Relaxed structures from a DFT study of CF2 adsorbed on fluorinated hexagonal La2O3(0001), with 15.0 F per nm²

They can include metastable forms and reference structures, such as a clean host or a free molecule. Learned potentials proposed many of the starting structures, and made any amorphous part.

A slab (CF20La36O45), relaxed in r2SCAN+rVV10 with the first 45 atoms held:
102
Lattice="11.7859 0 0 -5.893 10.2069 0 0 0 28" pbc="T T F"
O 1.963 1.134 5
O 5.891 1.134 5
O 9.82 1.134 5
O -0.001 4.536 5
O 3.927 4.536 5
O 7.856 4.536 5
O -1.966 7.938 5
O 1.963 7.938 5
O 5.891 7.938 5
La -0.001 2.267 5.603
La 3.928 2.267 5.603
La 7.856 2.267 5.603
La -1.965 5.67 5.603
La 1.963 5.67 5.603
La 5.892 5.67 5.603
La -3.93 9.072 5.603
La -0.001 9.072 5.603
La 3.928 9.072 5.603
O 3.926 0 7.106
O 7.855 0 7.106
O 11.784 0 7.106
O 1.962 3.402 7.106
O 5.891 3.402 7.106
O 9.82 3.402 7.106
O -0.002 6.805 7.106
O 3.926 6.805 7.106
O 7.855 6.805 7.106
La 1.96 1.131 8.585
La 5.888 1.131 8.585
La 9.817 1.131 8.585
La -0.005 4.533 8.585
La 3.924 4.533 8.585
La 7.853 4.533 8.585
La -1.969 7.936 8.585
La 1.96 7.936 8.585
La 5.888 7.936 8.585
O -0.004 2.265 9.241
O 3.924 2.265 9.241
O 7.853 2.265 9.241
O -1.968 5.668 9.241
O 1.96 5.668 9.241
O 5.889 5.668 9.241
O -3.933 9.07 9.241
O -0.004 9.07 9.241
O 3.924 9.07 9.241
O 2.008 1.098 10.96
O -2.03 7.899 10.974
O 5.881 7.994 10.972
O 9.709 1.041 11.106
O 5.882 1.28 11.112
O 3.955 4.525 11.14
O -0.007 4.567 11.124
O 1.982 7.913 11.137
O 7.943 4.476 11.155
La 7.875 2.239 11.728
La 3.812 2.262 11.681
La -1.911 5.745 11.71
La 5.961 5.787 11.71
La 3.946 8.982 11.69
La -3.927 9.083 11.735
La -0.105 9.103 11.747
La 0.022 2.175 11.752
La 1.971 5.642 11.757
O 1.745 3.012 13.176
O -0.279 7.232 13.224
O 4.46 6.752 13.252
O -4.06 7.154 13.393
O -2.163 9.996 13.378
O -5.565 10.188 13.383
O 1.137 9.954 13.544
O -1.301 2.844 13.561
F 6.144 4.28 13.612
F 4.305 2.525 14.112
F 3.653 9.246 14.137
F -2.05 5.35 14.195
O 1.961 5.701 14.176
F 7.831 2.377 14.27
La 2.156 1.172 14.768
La 0.182 4.288 14.831
La -2.067 7.804 14.782
La 1.6 7.926 14.829
La 5.819 8.135 14.764
La 3.976 4.889 14.938
La 9.929 1.226 15.145
La 5.924 1.013 15.159
La 7.811 4.592 15.405
F -3.916 9.111 15.635
F 0.208 2.103 15.881
F 2.306 3.519 15.903
F 5.959 5.979 15.86
F -0.112 6.405 15.917
F -0.277 8.992 15.905
F 3.592 7.172 15.978
F 7.954 0.304 16.198
F 6.047 3.242 16.198
F 3.893 0.896 16.293
F 9.587 3.365 16.289
F 5.199 9.78 16.301
F -3.168 6.471 16.41
C 3.726 5.469 17.693
F 2.562 5.685 18.225
F 4.592 5.996 18.492

A slab (CF20La36O45), relaxed in r2SCAN+rVV10 with the first 45 atoms held:
102
Lattice="11.7859 0 0 -5.893 10.2069 0 0 0 28" pbc="T T F"
O 1.963 1.134 5
O 5.891 1.134 5
O 9.82 1.134 5
O -0.001 4.536 5
O 3.927 4.536 5
O 7.856 4.536 5
O -1.966 7.938 5
O 1.963 7.938 5
O 5.891 7.938 5
La -0.001 2.267 5.603
La 3.928 2.267 5.603
La 7.856 2.267 5.603
La -1.965 5.67 5.603
La 1.963 5.67 5.603
La 5.892 5.67 5.603
La -3.93 9.072 5.603
La -0.001 9.072 5.603
La 3.928 9.072 5.603
O 3.926 0 7.106
O 7.855 0 7.106
O 11.784 0 7.106
O 1.962 3.402 7.106
O 5.891 3.402 7.106
O 9.82 3.402 7.106
O -0.002 6.805 7.106
O 3.926 6.805 7.106
O 7.855 6.805 7.106
La 1.96 1.131 8.585
La 5.888 1.131 8.585
La 9.817 1.131 8.585
La -0.005 4.533 8.585
La 3.924 4.533 8.585
La 7.853 4.533 8.585
La -1.969 7.936 8.585
La 1.96 7.936 8.585
La 5.888 7.936 8.585
O -0.004 2.265 9.241
O 3.924 2.265 9.241
O 7.853 2.265 9.241
O -1.968 5.668 9.241
O 1.96 5.668 9.241
O 5.889 5.668 9.241
O -3.933 9.07 9.241
O -0.004 9.07 9.241
O 3.924 9.07 9.241
O 2.005 1.104 10.961
O -2.034 7.902 10.975
O 5.878 7.996 10.971
O 9.714 1.04 11.108
O 5.883 1.277 11.111
O 3.955 4.523 11.144
O -0.006 4.566 11.125
O 1.982 7.913 11.129
O 7.946 4.471 11.15
La 7.875 2.233 11.73
La 3.817 2.258 11.678
La -1.911 5.745 11.707
La 5.97 5.785 11.703
La 3.943 8.981 11.692
La -3.931 9.087 11.735
La 0.023 2.176 11.751
La 1.97 5.65 11.755
La -0.099 9.098 11.756
O 1.744 3.027 13.191
O 4.455 6.729 13.233
O -0.304 7.223 13.23
O -4.077 7.167 13.386
O -2.161 10.015 13.368
O -5.566 10.191 13.392
O 1.158 9.971 13.53
O -1.292 2.836 13.563
F 6.156 4.286 13.616
F 4.306 2.541 14.103
F 3.669 9.23 14.146
F -2.078 5.331 14.188
O 1.937 5.729 14.178
F 7.843 2.381 14.274
La 2.165 1.18 14.769
La 0.179 4.287 14.816
La -2.08 7.795 14.762
La 5.828 8.122 14.78
La 3.967 4.924 14.889
La 1.632 7.949 14.886
La 5.922 1.018 15.139
La 9.942 1.22 15.142
La 7.808 4.575 15.434
F -3.914 9.121 15.631
F 0.227 2.114 15.88
F 2.332 3.592 15.933
F 5.948 5.945 15.876
F 3.658 7.104 15.916
F -0.319 9.004 15.868
F -0.203 6.37 15.964
F 7.955 0.287 16.182
F 6.048 3.222 16.208
F 3.896 0.924 16.291
F 9.6 3.351 16.297
F 5.207 9.78 16.305
F -3.195 6.482 16.404
C 1.239 7.329 17.633
F 1.656 6.197 18.12
F 0.347 7.766 18.455

A slab (CF20La36O45), relaxed in r2SCAN+rVV10 with the first 45 atoms held:
102
Lattice="11.7859 0 0 -5.893 10.2069 0 0 0 28" pbc="T T F"
O 1.963 1.134 5
O 5.891 1.134 5
O 9.82 1.134 5
O -0.001 4.536 5
O 3.927 4.536 5
O 7.856 4.536 5
O -1.966 7.938 5
O 1.963 7.938 5
O 5.891 7.938 5
La -0.001 2.267 5.603
La 3.928 2.267 5.603
La 7.856 2.267 5.603
La -1.965 5.67 5.603
La 1.963 5.67 5.603
La 5.892 5.67 5.603
La -3.93 9.072 5.603
La -0.001 9.072 5.603
La 3.928 9.072 5.603
O 3.926 0 7.106
O 7.855 0 7.106
O 11.784 0 7.106
O 1.962 3.402 7.106
O 5.891 3.402 7.106
O 9.82 3.402 7.106
O -0.002 6.805 7.106
O 3.926 6.805 7.106
O 7.855 6.805 7.106
La 1.96 1.131 8.585
La 5.888 1.131 8.585
La 9.817 1.131 8.585
La -0.005 4.533 8.585
La 3.924 4.533 8.585
La 7.853 4.533 8.585
La -1.969 7.936 8.585
La 1.96 7.936 8.585
La 5.888 7.936 8.585
O -0.004 2.265 9.241
O 3.924 2.265 9.241
O 7.853 2.265 9.241
O -1.968 5.668 9.241
O 1.96 5.668 9.241
O 5.889 5.668 9.241
O -3.933 9.07 9.241
O -0.004 9.07 9.241
O 3.924 9.07 9.241
O 2.005 1.099 10.963
O -2.036 7.901 10.974
O 5.877 7.996 10.974
O 9.712 1.041 11.112
O 5.885 1.278 11.115
O 3.958 4.522 11.143
O 7.948 4.475 11.15
O -0.008 4.565 11.12
O 1.982 7.912 11.13
La 7.875 2.241 11.728
La 3.815 2.259 11.679
La 1.968 5.644 11.747
La -1.909 5.747 11.714
La 5.971 5.785 11.703
La 3.942 8.982 11.693
La -3.931 9.084 11.739
La 0.025 2.179 11.755
La -0.104 9.099 11.753
O 1.756 3.017 13.186
O 4.463 6.723 13.244
O -0.303 7.231 13.225
O -4.07 7.167 13.393
O -2.164 10.002 13.375
O -5.577 10.19 13.405
O 1.142 9.937 13.546
O -1.281 2.847 13.568
F 6.163 4.283 13.612
F 4.316 2.531 14.104
F 3.657 9.22 14.144
F -2.068 5.343 14.199
O 1.938 5.712 14.155
F 7.847 2.372 14.268
La 2.171 1.18 14.768
La 0.178 4.289 14.844
La -2.073 7.802 14.784
La 5.823 8.119 14.78
La 3.968 4.917 14.883
La 1.599 7.923 14.867
La 9.95 1.215 15.139
La 5.928 1.01 15.153
La 7.809 4.574 15.431
F -3.924 9.121 15.637
F 0.233 2.092 15.888
F 2.336 3.583 15.929
F 5.938 5.945 15.875
F -0.131 6.406 15.919
F 3.604 7.089 15.927
F -0.291 8.997 15.907
F 7.967 0.305 16.167
F 6.049 3.224 16.201
F 3.898 0.905 16.289
F 9.618 3.363 16.279
F 5.149 9.735 16.331
F -3.198 6.48 16.405
F 2.014 8.274 17.943
C 3.02 8.889 18.549
F 3.906 7.96 18.715

A slab (CF20La36O45), relaxed in r2SCAN+rVV10 with the first 45 atoms held:
102
Lattice="11.7859 0 0 -5.893 10.2069 0 0 0 28" pbc="T T F"
O 1.963 1.134 5
O 5.891 1.134 5
O 9.82 1.134 5
O -0.001 4.536 5
O 3.927 4.536 5
O 7.856 4.536 5
O -1.966 7.938 5
O 1.963 7.938 5
O 5.891 7.938 5
La -0.001 2.267 5.603
La 3.928 2.267 5.603
La 7.856 2.267 5.603
La -1.965 5.67 5.603
La 1.963 5.67 5.603
La 5.892 5.67 5.603
La -3.93 9.072 5.603
La -0.001 9.072 5.603
La 3.928 9.072 5.603
O 3.926 0 7.106
O 7.855 0 7.106
O 11.784 0 7.106
O 1.962 3.402 7.106
O 5.891 3.402 7.106
O 9.82 3.402 7.106
O -0.002 6.805 7.106
O 3.926 6.805 7.106
O 7.855 6.805 7.106
La 1.96 1.131 8.585
La 5.888 1.131 8.585
La 9.817 1.131 8.585
La -0.005 4.533 8.585
La 3.924 4.533 8.585
La 7.853 4.533 8.585
La -1.969 7.936 8.585
La 1.96 7.936 8.585
La 5.888 7.936 8.585
O -0.004 2.265 9.241
O 3.924 2.265 9.241
O 7.853 2.265 9.241
O -1.968 5.668 9.241
O 1.96 5.668 9.241
O 5.889 5.668 9.241
O -3.933 9.07 9.241
O -0.004 9.07 9.241
O 3.924 9.07 9.241
O 2.008 1.098 10.96
O -2.03 7.899 10.974
O 5.881 7.994 10.972
O 9.709 1.041 11.106
O 5.882 1.28 11.112
O 3.955 4.524 11.14
O -0.007 4.567 11.123
O 1.982 7.912 11.137
O 7.943 4.476 11.155
La 7.875 2.239 11.728
La 3.812 2.262 11.681
La -1.911 5.745 11.71
La 5.961 5.787 11.71
La 3.946 8.982 11.69
La -3.927 9.083 11.735
La -0.105 9.103 11.747
La 0.022 2.175 11.752
La 1.971 5.642 11.756
O 1.745 3.012 13.175
O -0.279 7.232 13.224
O 4.46 6.752 13.251
O -4.061 7.154 13.393
O -2.163 9.996 13.378
O -5.565 10.188 13.383
O 1.137 9.955 13.543
O -1.301 2.844 13.56
F 6.144 4.28 13.612
F 4.304 2.525 14.112
F 3.653 9.246 14.137
F -2.05 5.35 14.195
O 1.961 5.701 14.175
F 7.831 2.378 14.27
La 2.156 1.172 14.768
La 0.181 4.288 14.831
La -2.067 7.804 14.782
La 1.6 7.926 14.829
La 5.819 8.135 14.764
La 3.975 4.889 14.937
La 9.928 1.226 15.144
La 5.924 1.013 15.159
La 7.811 4.593 15.404
F -3.916 9.111 15.634
F 0.208 2.103 15.881
F 2.306 3.519 15.902
F 5.959 5.979 15.859
F -0.112 6.405 15.917
F -0.277 8.992 15.905
F 3.592 7.172 15.977
F 7.954 0.304 16.198
F 6.048 3.242 16.198
F 3.892 0.896 16.292
F 9.587 3.365 16.288
F 5.199 9.78 16.301
F -3.168 6.471 16.41
C 3.727 5.468 17.693
F 2.562 5.68 18.227
F 4.592 5.995 18.492
